DFT (PBEsol) predicts that a 5-atom W cluster on Si(111), with one CH3 on each top Si atom (lowest form found, unreacted with the surface) (remark: the same calculation in r2SCAN+rVV10 missed its lab check; rests on an intact structure that is metastable against reacting with the surface) has an average adatom–adatom binding energy per atom of the cluster, isolated-adatom reference (positive = attractive) of 4.86 eV, a binding energy of one atom to the rest of the adsorbed cluster, relative to an isolated adatom (positive if bound) of 7.18 eV and an energy cost of dividing into two surface-bound clusters with 3 and 2 atoms of 7.45 eV.
rev-vdW-DF2 predicts that a 6-atom iridium cluster adsorbed on the α-cristobalite SiO2(101) surface bearing 2.4 trimethylsiloxy and 2.4 OH groups per nm² (best structure from the search, no reaction with the substrate) (remark: the same calculation in r2SCAN+rVV10 missed its lab check; may include a change of the surface itself; an atom lies within the surface; rests on an intact structure that is metastable against reacting with the surface) has an average adatom–adatom binding energy per atom of the cluster, isolated-adatom reference (positive = attractive) of 2.60 eV, a binding energy of one atom to the rest of the adsorbed cluster, relative to an isolated adatom (positive if bound) of 3.91 eV, an energy per atom relative to the bulk metal of 3.15 eV, an average binding energy per atom of the supported cluster, free-atom reference (positive = bound) of 4.56 eV, an energy cost of dividing into two surface-bound clusters with 4 and 2 atoms of 4.79 eV and an energy cost of dividing into two surface-bound clusters with 3 and 3 atoms of 4.46 eV.